{"formula": "dissociative electron capture by gaseous NbF5(C2H4) to give NbF4(C2H4) + F⁻", "xc": "B2GP-PLYP-D3(BJ)//ωB97X-D3(BJ)", "remark": "not checked against measurements", "0 K thermochemical limit for the reaction [eV]": 1.86}
{"formula": "gas-phase dissociative electron attachment e⁻ + BCl2(NMe3) → BCl(NMe3) + Cl⁻", "xc": "B2GP-PLYP-D3(BJ)//ωB97X-D3(BJ)", "remark": "not checked against measurements", "0 K thermochemical limit for the reaction [eV]": 0.91}
{"formula": "gas-phase dissociative electron attachment e⁻ + SeCl(NHMe) → Se(NHMe)⁻ + Cl", "xc": "PBE0-D3(BJ)//ωB97X-D3(BJ)", "remark": "not checked against measurements", "0 K thermochemical limit for the reaction [eV]": 1.33}
{"formula": "gas-phase DEA reaction SnH3(NCO) + e⁻ → SnH2(NCO)⁻ + H", "xc": "ωB97M-V//ωB97X-D3(BJ)", "remark": "not checked against measurements", "0 K thermochemical limit for the reaction [eV]": 0.47}
{"formula": "gas-phase dissociative ionization e⁻ + AlMe2(tBu) → AlMe(tBu) + CH3⁺ + 2 e⁻", "xc": "ωB97M-V//ωB97X-D3(BJ)", "remark": "not checked against measurements", "0 K thermochemical limit for the reaction [eV]": 13.34}
{"formula": "gas-phase dissociative ionization e⁻ + InMe(hfac) → InMe⁺ + hfac + 2 e⁻", "case": "hfac: hexafluoroacetylacetonato", "xc": "B2GP-PLYP-D3(BJ)//ωB97X-D3(BJ)", "remark": "not checked against measurements", "0 K thermochemical limit for the reaction [eV]": 10.20}
{"formula": "HfCl⁻ + NH2 channel of dissociative attachment to HfCl(NH2) in the gas phase", "xc": "PBE0-D3(BJ)//ωB97X-D3(BJ)", "remark": "not checked against measurements; the spin-orbit correction may lower a closed shell slightly too much", "0 K thermochemical limit for the reaction [eV]": 4.01}
{"formula": "gas-phase DEA reaction InCl2Br + e⁻ → InClBr⁻ + Cl", "xc": "CCSD(T)//ωB97X-D3(BJ)", "remark": "not checked against measurements", "0 K thermochemical limit for the reaction [eV]": 0.30}